Calculated properties

According to r2SCAN with HSE06's shift, amorphous Ta34Al33Hf33 oxide (remark: a learned potential made the glass) has a calculated Tauc-plot optical bandgap of 4.96 eV and an index of refraction (n) for 633 nm light of 1.971. At the r2SCAN with HSE06's shift level, non-crystalline In19.3Sn9.6Si4.8Al3.3O62.9 (remark: a learned potential made the glass) shows a calculated Tauc-plot optical bandgap of 2.69 eV and an index of refraction (n) for 633 nm light of 1.969. According to r2SCAN with HSE06's shift, non-crystalline GeTeSe (atomic ratio Ge:Te:Se = 21:62:17) (remark: a learned potential made the glass; this method failed a lab check: Tauc gap, between like materials) has a calculated Tauc-plot optical bandgap of 0.690 eV. At the r2SCAN with HSE06's shift level, non-crystalline GeTeS (atomic ratio Ge:Te:S = 18:71:11) (remark: a learned potential made the glass; this method failed a lab check: Tauc gap, between like materials) shows a calculated Tauc-plot optical bandgap of 0.670 eV. According to r2SCAN with HSE06's shift, amorphous Ge68Zn32 oxide (remark: a learned potential made the glass) has a calculated Tauc-plot optical bandgap of 3.63 eV and an index of refraction (n) for 633 nm light of 1.782. At the r2SCAN with HSE06's shift level, amorphous Ge42Sb14Te44 (remark: a learned potential made the glass; this method failed a lab check: Tauc gap, between like materials) shows a calculated Tauc-plot optical bandgap of 0.462 eV. At the r2SCAN with HSE06's shift level, non-crystalline Ta17.8Al9.9Pb6.5O65.8 (remark: a learned potential made the glass) shows a calculated Tauc-plot optical bandgap of 4.50 eV and an index of refraction (n) for 633 nm light of 2.023. At the r2SCAN with HSE06's shift level, non-crystalline Hf29.1Y5.1O65.8 (remark: a learned potential made the glass) shows a calculated Tauc-plot optical bandgap of 5.43 eV and an index of refraction (n) for 633 nm light of 2.080. At the r2SCAN with HSE06's shift level, non-crystalline Sn20.5Al12.6In2.9O64.1 (remark: a learned potential made the glass) shows a calculated Tauc-plot optical bandgap of 2.86 eV and an index of refraction (n) for 633 nm light of 1.949. At the r2SCAN with HSE06's shift level, amorphous Zr45Al44Hf11 oxide (remark: a learned potential made the glass) shows a calculated Tauc-plot optical bandgap of 5.25 eV and an index of refraction (n) for 633 nm light of 2.009. According to r2SCAN with HSE06's shift, non-crystalline Al15.9Si11.5B7.8P1.8O63 (remark: a learned potential made the glass) has a calculated Tauc-plot optical bandgap of 6.75 eV and an index of refraction (n) for 633 nm light of 1.526. According to r2SCAN with HSE06's shift, non-crystalline Al17.4Zr12.7Hf6.2O63.8 (remark: a learned potential made the glass) has a calculated Tauc-plot optical bandgap of 5.36 eV and an index of refraction (n) for 633 nm light of 1.958.